Within DFT (LDA), HgZn3S3Te (P3m1) is found to have a ΔEf of -0.54 eV atom⁻¹.
Within DFT (LDA), LaNaOSe (P4/nmm) is found to have a ΔEf of -2.44 eV atom⁻¹.
AuCuZnAl (F-43m) was studied in DFT (LDA), where its ΔEf equals -0.23 eV atom⁻¹.
Within PBEsol+D3, Ba2AlIn3Se4Te4 (Pm) (remark: doubtful: it includes the strain energy of another functional's geometry) is found to have a ΔEf of -0.89 eV atom⁻¹.
Within r2SCAN+rVV10, VRhGa (I4mm) is found to have a ΔEf of -0.48 eV atom⁻¹.
Within MACE-MPA-0+D3(BJ) (machine-learned potential), MgSiPAs (Cc) is found to have a ΔEf of -0.35 eV atom⁻¹.
Cu2SiSe2Te (Imm2) was studied in optB88-vdW, where its ΔEf equals -0.20 eV atom⁻¹.
Ba3Sr (P4/mmm) was studied in WC, where its ΔEf equals -0.01 eV atom⁻¹.
Within DFT (r2SCAN), AgPSe (Pnma) is found to have a ΔEf of -0.08 eV atom⁻¹.
Within DFT (LDA), antiperovskite Co3CuN is found to have a ΔEf of -0.12 eV atom⁻¹.
BaPb2MgO (P4/mmm) was studied in DFT (PBEsol), where its ΔEf equals -0.70 eV atom⁻¹.
B4P2AsSb (P-4m2) was studied in DFT (PBEsol), where its ΔEf equals -0.06 eV atom⁻¹.